First-principles data

crystal & symmetry & method & remark & energy of formation [eV per atom] \\
\hline
orthorhombic TiW2CN2 & Amm2, no. 38 & PBE & doubtful: it includes the strain energy of another functional's geometry & -0.5 \\
orthorhombic Mg14VGa & Amm2, no. 38 & PBE+D3(BJ)-ATM & doubtful: it includes the strain energy of another functional's geometry & 0.1 \\
orthorhombic Pd3Bi2CuSn2 & Pmm2, no. 25 & r²SCAN & - & -0.1 \\
BaPd2As2 & P4/mmm & PW91 & doubtful: it includes the strain energy of another functional's geometry & -0.7 \\